Computed values

At the detailed balance with unit sticking on r2SCAN+rVV10//rev-vdW-DF2 level, adsorbed Si3H8 on the Si-terminated (011) facet of IrSi (axes chosen so that b < a < c) (remark: the same calculation in rev-vdW-DF2 missed its lab check on binding energies; some starts fell apart, so it may be short-lived) shows a log10 k_des(200 °C) in s⁻¹ of 9.7, a log10 k_des(300 °C) in s⁻¹ of 10.9 and a log10 k_des(400 °C) in s⁻¹ of 11.7.
At the rev-vdW-DF2 level, the band of the antisymmetric Mo-F stretch of F bonded to Mo and Ru (one mode per cell) at the reacting site after the step MoF6 → MoF5* + F* on pristine Ru(0001) slab (computational cell 1.0 nm² in area) (remark: such values missed their lab check in r2SCAN+rVV10; the product may have lower forms) shows a harmonic wavenumber of 443 1/cm.